- Si(100)-(2×1), with one Cl on each dimer atom, etch step (*Ge)2(*SiCl)SiCl + HCl(g) → (*Ge)2SiCl2 + *SiHCl (HCl breaking the Si-Si dimer bond; Ge in place of two of the site's Si neighbours), 1.18 nm² cell: r2SCAN+rVV10 d(Si–Cl) of the new bond in the product 2.06 angstrom, d(Si–H) of the new bond in the product 1.50 angstrom
- amorphous SiO2 with 4.1 OH per nm², etch step (*O)2SiF(OH) + HCl(g) → (*O)2SiClF + H2O(g) (HCl replacing OH), at a site where one Si atom starts bonded to F at 1.59, O at 1.59, O at 1.61, O at 1.63 Å, 1.45 nm² cell: r2SCAN+rVV10 (remark: one patch of a glass that a learned potential made; one site of one small amorphous model; the reference surface relaxed to a lower form; the surface is metastable, as it has a lower form) d(Si–Cl) of the new bond in the product 2.02 angstrom
- Si0.5Ge0.5(100)-(2×1), with one Cl on each dimer atom, etch step (*Ge)(*GeCl)(*Si)SiCl + Cl(g) → (*Ge)(*Si)SiCl2 + *GeCl• (Cl• breaking the Si-Ge dimer bond, from the Si side), 1.22 nm² cell: r2SCAN+rVV10 (remark: one random arrangement of the alloy) d(Si–Cl) of the new bond in the product 2.07 angstrom
- β-Si3N4(0001) with NH2 and NH coverages of 6.0 and 6.0 nm⁻², etch step (*N)2(*NH)SiF + HCl(g) + NH3(g) → (*N)2SiClF···*NH2 + NH3(g) (HCl adding across the Si-N back bond (to *NH), with NH3 as the proton's relay), supercell cross-section 1.50 nm²: r2SCAN+rVV10 newly formed Si–Cl bond distance in the product state 2.25 angstrom, newly formed N–H bond distance in the product state 1.04 angstrom